With r²SCAN+rVV10, we obtain for MoCl5 adsorbed on a full inhibitor layer of acetic acid (bound by AcOH → C2H3O2* + H*; 3.2 per nm²), less one molecule per cell, on bare TiSi2 (C54) (001) (1.57 nm² surface unit cell) (remark: the slab has a lower form) a shortest distance from the molecule's Mo to an inhibitor's H of 1.80 Å, a nearest-neighbor distance from the molecule's Cl to surface Ti of 2.42 Å, a Mo height of the precursor above the pristine layer's top heavy atom of -1.7 Å and a sum of the Bader net atomic charges over the adsorbed molecule of -1.49 e.
Calculations on polar Pca2₁ ZrO2 containing B on 6.25% of cation sites together with compensating O-site vacancies on 1.56% of O sites (at zero stress, single quasirandom Zr30B2O63 supercell without domain walls, tensor axes: 1 long axis, 3 along P (P = 0 in fluorite)) with LDA (remark: not checked against measurements) yield a piezoelectric constant e33 of -0.77 C m⁻², a piezoelectric constant e31 of -0.53 C m⁻², a piezoelectric constant e32 of -1.23 C m⁻², a piezoelectric constant e15 of -0.06 C m⁻² and a piezoelectric constant e24 of 0.69 C m⁻².
With r²SCAN on HSE06 geometries, we obtain for a Si-on-Hf antisite defect (SiHf) in hafnium(IV) silicate (space group I41/amd, #141) (charge -1, spin 1/2, about C1 symmetry, nucleus: O with 2 Si at 1.66 to 1.74 Å and 1 Hf at 2.29 Å, 1.74 Å from the atom with the most spin) a quadrupolar coupling constant χ of oxygen-17 of -4.83 MHz and a local spin population from Voronoi analysis of 0.046 electrons.
Calculations on wurtzite AlN with Sc on 33.3% of the cation sites ((0001) film at +2% biaxial strain, one quasi-random Al32Sc16N48 cell, uniform polarization reversal through the layered hexagonal structure) with GGA-PBEsol (remark: the same calculation in r2SCAN+rVV10 missed its lab check; real films switch at far lower fields) yield an intrinsic coercive field from the maximum slope of the switching path, forward of 10.0 MV/cm and an intrinsic switching field from the maximum slope of the energy path, backward of 9.9 MV/cm.
Calculations on the Ti-C pair (Ti on Mo's site and interstitial C) in Mo (space group Im-3m) (108-site supercell, 2.19 Å apart, sharing 4 host neighbours, C beside 5 Mo) with r²SCAN (remark: not checked against measurements; the interaction reaches far, so further shells and periodic images may matter) yield an E_bind (> 0 attractive, < 0 repulsive) of 0.240 eV.
With one-shot HSE06 on r²SCAN+rVV10 orbitals and geometries, we obtain for free-standing TiO2 in the rutile structure (P42/mnm, (101) slab, thickness = 6 cation layers) (2 adsorbed NH3 per face in a 2×1 cell (50 Å²)) (remark: not checked against measurements) an E_surf (mean of both faces, relative to the crystal and free NH3 at 0 K) of 0.4 J/m² and a reaction energy per NH3 taken up by the bare film (negative if exothermic) of -1.134 eV.
With RPBE on rescaled PBEsol geometries, we obtain for the open step along [11-2] on the (111) surface of elemental rhodium (space group Fm-3m, #225) (unreconstructed, monatomic height) (remark: the same calculation in r2SCAN+rVV10 missed its lab check) a step line energy normalized to that of the B step (close-packed, triangular microfacet) of 1.22 and a step formation energy β per unit length extrapolated to infinite terrace width from 5.3–13.3 Å wide terraces of 177.2 meV/Å.
With ωB97M-V//ωB97X-D3(BJ), we obtain for the gas-phase dissociative ionization e⁻ + hmds → (CH3)2SiNSi(CH3)3 + CH3⁺ + 2 e⁻ (parent molecule: bis(trimethylsilyl)aminyl radical) (remark: not checked against measurements) a thermodynamic energy threshold E_thr at 0 K of 11.35 eV.
Calculations on H interstitial in amorphous In-Ga-O (In:Ga = 1:5) (per-site values, averaged) with HSE06 (relaxed in HSE06) (remark: a learned potential made the glass; not checked against measurements; the RPA puts such levels lower in energy) yield an energy below the CB edge at which the +1 and -1 charge states have equal formation energies (only the hydride counted for -1) of -0.48 eV.
With r²SCAN+rVV10, we obtain for one He atom in a-Al2SiO5 (transition state, bottleneck of one cell, ring atoms: 2 Al, 3 Si and 5 O, center to nearest atom of unperturbed glass: 1.67 Å, shortest contact: 2.08 Å for He–O) (remark: a learned potential made the glass) a Bader charge on He of -0.04 e, a maximum host-atom displacement of 0.40 Å and a glass-network distortion energy ΔE_dist of 0.27 eV.
Calculations on substitutional Cu on the Ge site (CuGe) in zinc blende GeSi (ordered approximant, net defect charge -1 e, 1×10²⁶ defects/m³, e-ph scattering omitted) with r²SCAN + T-matrix and Boltzmann transport (remark: this method missed its lab check on dopants that give free carriers; rough, as its electronic state depends on the k-points; the real, disordered material conducts heat much less well; sensitive to a small gap between the defect's levels) yield a κ_lat at 300 K with boundary scattering (L = 20 nm) of 7.26 W/m·K, a κ_lat at 300 K with boundary scattering (L = 100 nm) of 13.4 W/m·K and a κ_lat at 300 K with boundary scattering (L = 1000 nm) of 19.2 W/m·K.
Calculations on the 10 O atoms (those within 4 Å of the defect) at interstitial H (charge -1; as H on metal; nearest metals In at 1.9 Å, In at 2.0 Å, In at 2.7 Å, Zn at 2.9 Å and In at 3.2 Å) in non-crystalline In–Ga–Zn oxide with [In]:[Ga]:[Zn] = 3:1:1 with r²SCAN (remark: not checked against measurements; a learned potential made the glass; usually not the lowest form at this charge; includes a lasting rearrangement of the glass; without the cell's charged background, about 0.2 eV higher per unit of positive charge) yield an average O 1s XPS binding-energy shift (initial-state approximation, referenced to the same atoms without the defect) of -0.18 eV.